First-principles data

Q: What does B3LYP-D4/C-PCM with no outer waters give for aqueous [SnF2(OH)2(H2O)2] (octahedral, singlet)?
A: The O-H bond distance (most positive H) is 0.974 Å, the ZPVE is 206.9 kJ/mol and the co-ordination number of the tin centre is 6.

Q: What does B3LYP-D4/C-PCM with no outer waters give for aqueous [Cd(C3H2O4)(H2O)6] (distorted capped trigonal prismatic, singlet, ligand bound by 1 carboxyl O; ligand, in any protonation state: malonate)?
A: The O-H bond distance (most positive H) is 0.971 Å, the ZPVE is 524.8 kJ/mol and the co-ordination number of the cadmium centre is 7.

Task: estimate the B3LYP-D4/C-PCM with no outer waters result for [Fe(C5HF6O2)(H2O)4]²⁺ dissolved in water (octahedral, sextet, ligand bound by 2 carbonyl O; ligand, in any protonation state: hexafluoroacetylacetonate).
Answer: O-H bond distance (most positive H) 0.974 Å, ZPVE 431.4 kJ/mol and co-ordination number of the iron centre 6

Task: estimate the B3LYP-D4/C-PCM with no outer waters result for aqueous-phase [Ge(C6H4O2)(OH)3]− (trigonal bipyramidal, singlet, ligand bound by 2 phenolic O; ligand, in any protonation state: catecholate).
Answer: O-H bond distance (most positive H) 0.970 Å, ZPVE 337.0 kJ/mol and co-ordination number of the germanium centre 5